Simulation summary

At the MS-PBEl level, rutile SnO2 [#136] shows an energy relative to the Cc structure of -375.6 meV/atom.